Computed values

Crystal  Symmetry  Theory  Remark  V/N [A^3/atom]
B4Co4Mn3Ni  Amm2  r2SCAN meta-GGA  doubtful  9.0
Au2HgSSe3Si  Cm  GGA-PBEsol  -  23.5